Computed values

DFT (PBEsol) gives monoclinic Mn3Ga [Pm] a magnetic moment per atom of 0.00 Bohr magnetons per atom. When Mn3Ga (D0_22, I4/mmm) is measured, the saturation moment per atom is 0.1 μB.
DFT (PBEsol) gives Hf2Nb2CrN5 [R3m] (-4.5% biaxial strain in the (0001) plane) a mean atomic volume of 9.9 A^3/atom.
PET-OMat-S (machine-learned potential) gives cubic Rb3NaMg4F12 [Im-3m] (+2.25% (111) biaxial strain, out-of-plane dimension fixed) a strain energy per atom of 6.473 meV per atom and an average in-plane stress (tensile positive) of 3.222 GPa.
SCAN gives Sn2Ge5Si [R3m] a formation energy of 0.09 eV per atom.